Crystal & Space group & Method & Shear modulus [GPa] & Young's modulus [GPa] \\
\hline
CsZr3F13 & R-3m & r2SCAN+rVV10 & 25 & 63 \\